compound	symmetry	functional	formation energy per atom [eV/atom]
Zr2FeSi2	C2/m	r2SCAN meta-GGA	-0.80
BaLa2O4	Fd-3m	HSE06 hybrid DFT	-3.25
Zn6Al10B	R3m	r2SCAN meta-GGA	0.11
Ba2La2Bi3	R-3m	r2SCAN+rVV10	-1.09
Zn4In8Se15S	P3m1	r2SCAN meta-GGA	-0.69
La3Pt8Bi	R3m	r2SCAN meta-GGA	-0.97
Hf8Ge4Si6SbTe	Amm2	r2SCAN meta-GGA	-0.67
La38As31Te10	C2/m	r2SCAN+rVV10	-1.81
SrLaSc2O5F	Cmc21	r2SCAN meta-GGA	-3.78
Si24O48(O2)	P4/mmm	r2SCAN meta-GGA	-2.92
Sc8Hf2N9	R-3m	r2SCAN meta-GGA	-2.05
BiSbO3	P21/c	r2SCAN meta-GGA	-1.33